Within r2SCAN+rVV10, MgTeO3 (Pbca) is found to have a magnetization M of 0.0 μB/atom.
Mg$_{2}$ZnP$_{2}$ (P2$_{1}$/m, no. 11) was studied in LAK, where its calculated density equals 3.06 g/cc.
Cu$_{3}$SiO$_{5}$ (Pmn2$_{1}$, no. 31) was studied in r2SCAN, where its average volume per atom equals 11 Å^3/atom.
Zn2VO(PO4)2 (I4cm) was studied in r2SCAN+U, where its K$_{0}$ equals 79 GPa.
LaCr$_{3}$ (P4/nmm, no. 129) was studied in r2SCAN, where its formation enthalpy equals 0.3 eV/atom.
Within r2SCAN+rVV10, RePdP2 (C2/m) is found to have a calculated density of 9.32 g/cc, an energy above the convex hull of competing phases of 46 meV/atom, an E$_{coh}$ of 5.31 eV/atom and a density of states at the Fermi level of 0.26 per eV per atom.
Within HSE06, CsBa$_{2}$Be$_{2}$(BC$_{4}$O$_{12}$)(CO$_{3}$)$_{2}$ (I$\bar{4}$2d, no. 122) is found to have a HSE06 Young's modulus of 59 GPa, a shear elastic modulus of 23 GPa, a bulk modulus of 47 GPa, a G$_{min}$ of 10.6 GPa and a fraction of the volume contraction along the least compressible direction of 0.30 %.
InTa2N2 (Cmc21) was studied in r2SCAN, where its average volume per atom equals 14 Å^3/atom.
Na$_{4}$MgWO$_{6}$ (C2/c, no. 15) was studied in r2SCAN+rVV10, where its average volume per atom equals 11 Å^3/atom.
Within r2SCAN+rVV10, Nb2SiO5 (P-1) is found to have an average volume per atom of 12 Å^3/atom.
Within r2SCAN, Ni$_{3}$BeSi$_{4}$ (P$\bar{1}$, no. 2) is found to have a shear elastic modulus of 87 GPa and a Young's modulus E of 224 GPa.
Within r2SCAN+rVV10, Ba$_{3}$IrO$_{5}$ (P4bm, no. 100) (remark: the magnetic order is undecided) is found to have a magnetization M of 0.3 μB/atom.
Within r2SCAN+rVV10, BPO$_{4}$ (P4$_{2}$/m, no. 84) is found to have a formation enthalpy of -2.4 eV/atom.
Within HSE06, FeSc$_{2}$AlO$_{6}$ (P$\bar{6}$m2, no. 187) is found to have a formation enthalpy of -3.1 eV/atom.
Within r2SCAN+rVV10, Zr3O7 (P21/c) is found to have a calculated smallest direct gap of 1.44 eV.
Within r2SCAN, the (101) surface of FeB4 (Pnnm) is found to have a vacuum work function of 4.8 eV.